{"compound": "gas-phase dissociative ionization e⁻ + InH2(NHMe) → InH2 + NHMe⁺ (rearranged) + 2 e⁻", "method": "r²SCAN-D4//ωB97X-D3(BJ)", "remark": "not checked against measurements", "thermochemical threshold at 0 K [eV]": 8.92}
{"compound": "dissociative (e,2e) reaction of gas-phase WCl4(NH2) leading to neutral WCl3(NH2) and the Cl⁺ ion", "method": "ωB97M-V//ωB97X-D3(BJ)", "remark": "not checked against measurements", "thermochemical threshold at 0 K [eV]": 16.23}
{"compound": "gas-phase dissociative electron attachment e⁻ + TiF4(NMe3) → TiF4⁻ + NMe3", "method": "PBE0-D3(BJ)//ωB97X-D3(BJ)", "remark": "not checked against measurements", "thermochemical threshold at 0 K [eV]": -0.67}
{"compound": "gas-phase dissociative ionization e⁻ + SbMe2(SMe) → SbMe2⁺ + SMe + 2 e⁻", "method": "r²SCAN-D4//ωB97X-D3(BJ)", "remark": "not checked against measurements", "thermochemical threshold at 0 K [eV]": 10.06}
{"compound": "dissociative (e,2e) reaction of gas-phase Si(SiH3)F2 leading to neutral Si(SiH3)F and the F⁺ ion", "method": "B2GP-PLYP-D3(BJ)//ωB97X-D3(BJ)", "remark": "not checked against measurements", "thermochemical threshold at 0 K [eV]": 22.81}
{"compound": "gas-phase dissociative electron attachment e⁻ + MoOCl(NEtMe) → MoOCl⁻ + NEtMe", "method": "PBE0-D3(BJ)//ωB97X-D3(BJ)", "remark": "not checked against measurements; a ground state's spin is unsure", "thermochemical threshold at 0 K [eV]": 2.01}
{"compound": "dissociative attachment process e + C2HF → F + C2H⁻ in the gas phase", "system": "parent molecule: fluoroacetylene", "method": "B2GP-PLYP-D3(BJ)//ωB97X-D3(BJ)", "remark": "not checked against measurements", "thermochemical threshold at 0 K [eV]": 2.58}
{"compound": "gas-phase dissociative ionization e⁻ + Al(nBu)Cl2 → AlCl2 + nBu⁺ (rearranged) + 2 e⁻", "method": "r²SCAN-D4//ωB97X-D3(BJ)", "remark": "not checked against measurements", "thermochemical threshold at 0 K [eV]": 10.23}
{"compound": "gas-phase dissociative ionization e⁻ + InMe2(OiPr) → InMe(OiPr)⁺ + CH3 + 2 e⁻", "method": "r²SCAN-D4//ωB97X-D3(BJ)", "remark": "not checked against measurements", "thermochemical threshold at 0 K [eV]": 8.74}
{"compound": "gas-phase dissociative electron attachment e⁻ + InMe(OiPr) → In(OiPr)⁻ + CH3", "method": "B2GP-PLYP-D3(BJ)//ωB97X-D3(BJ)", "remark": "not checked against measurements", "thermochemical threshold at 0 K [eV]": 0.39}
{"compound": "gas-phase dissociative ionization e⁻ + GaMe2(GeH3) → GaMe(GeH3)⁺ + CH3 + 2 e⁻", "method": "ωB97M-V//ωB97X-D3(BJ)", "remark": "not checked against measurements", "thermochemical threshold at 0 K [eV]": 9.15}
{"compound": "the gas-phase dissociative electron attachment e⁻ + Nb(SiH3)Cl4 → Nb(SiH3)Cl3 + Cl⁻", "method": "PBE0-D3(BJ)//ωB97X-D3(BJ)", "remark": "not checked against measurements", "thermochemical threshold at 0 K [eV]": -0.18}